LiFePb2O6 (R3), neutral O vacancy (next to 1 Fe and 1 Li), 40-atom cell by DFT (PBEsol) (remark: doubtful: the cell isn't fully relaxed) → density of electronic states g(E) within roughly 0.4 eV on either side of the Fermi level 0.319 states/eV per atom, spin polarization near the Fermi level -41.12 %, total spin moment per cell 6.599 μB, largest on-site spin moment 1.752 μB
Hf3Pt4Si4 (C2/m), Sb substituting for Si (next to 3 Hf and 6 Pt), 1 in 12 by r²SCAN+D3(BJ)+SOC → density of electronic states g(E) within roughly 0.4 eV on either side of the Fermi level 0.315 states/eV per atom
Ta2CoAl3 (P63/mmc) by SG4 → density of electronic states g(E) within roughly 0.4 eV on either side of the Fermi level 0.688 states/eV per atom
Sr2Cu7AgAs4 (Pm, monoclinic), dopant pair: middle by SOGGA11 → density of electronic states g(E) within roughly 0.4 eV on either side of the Fermi level 0.237 states/eV per atom